Simulation summary

R-3m Cs2O(0001) on P2/c ScNbO4(010) by r²SCAN+rVV10 with HSE06 band edges → valence offset (film less substrate) 4.15 eV, conduction offset (film less substrate) 1.28 eV
F-43m BeTe(110) on I4/mmm Ba2SnO4(001) by r²SCAN+rVV10 with HSE06 band edges → valence offset (film less substrate) 2.27 eV, conduction offset (film less substrate) 0.234 eV
GdTaO4(010) on top of HfSiO4(110) by r²SCAN+rVV10 with HSE06 band edges (remark: 4f levels left out) → valence offset (film less substrate) 0.566 eV, conduction offset (film less substrate) -1.12 eV
Bi2O2Se(112) on top of SrMg2As2(10-11) by r²SCAN+rVV10 with HSE06 band edges → valence offset (film less substrate) -0.929 eV, conduction offset (film less substrate) -1.84 eV
BaTiF6(11-20) on top of rhombohedral Ga2O3(0001) by r²SCAN+rVV10 with HSE06 band edges → valence offset (film less substrate) -3.45 eV, conduction offset (film less substrate) -1.44 eV
InGaP2(112) [zincblende (110)] on top of Si(100), coincidence cell 4 by r²SCAN+rVV10 with HSE06 band edges → valence offset (film less substrate) -0.472 eV, conduction offset (film less substrate) 0.193 eV
R-3c NaNO3(10-11) on P21/m ZrS3(001) by r²SCAN+rVV10 with HSE06 band edges → valence offset (film less substrate) -1.11 eV, conduction offset (film less substrate) 2.06 eV
MoSe2(0001) on top of Bi2O2Se(112) by r²SCAN+rVV10 with HSE06 band edges → valence offset (film less substrate) 0.0522 eV, conduction offset (film less substrate) 0.505 eV
Pca21 HfO2(210) on Cm ScAl3N4(010) [wurtzite (11-20)] by r²SCAN+rVV10 with HSE06 band edges → valence offset (film less substrate) -1.61 eV, conduction offset (film less substrate) -0.614 eV
ZnO(10-10) on top of ScN(100) by r²SCAN+rVV10 with HSE06 band edges → valence offset (film less substrate) -1.60 eV, conduction offset (film less substrate) -0.00110 eV
LaOBr(001) on top of YCuO2(11-20) by r²SCAN+rVV10 with HSE06 band edges → valence offset (film less substrate) -2.88 eV, conduction offset (film less substrate) -1.79 eV
AgAlTe2(101) on top of Sb2S3(100) by r²SCAN+rVV10 with HSE06 band edges → valence offset (film less substrate) 0.695 eV, conduction offset (film less substrate) 0.873 eV
ZnAl2S4(110) on top of InGaP2(100) [zincblende (110)] by r²SCAN+rVV10 with HSE06 band edges → valence offset (film less substrate) -1.46 eV, conduction offset (film less substrate) 0.172 eV
LaOBr(001) on top of BaCu2O2(001) by r²SCAN+rVV10 with HSE06 band edges → valence offset (film less substrate) -3.17 eV, conduction offset (film less substrate) -0.730 eV
cubic ZnS(110) on top of Gd2Sn2O7(110) by r²SCAN+rVV10 with HSE06 band edges (remark: 4f levels left out) → valence offset (film less substrate) 1.60 eV, conduction offset (film less substrate) 0.448 eV
Cs2SnCl6(100) on top of BP(100) by r²SCAN+rVV10 with HSE06 band edges → valence offset (film less substrate) -0.913 eV, conduction offset (film less substrate) 1.06 eV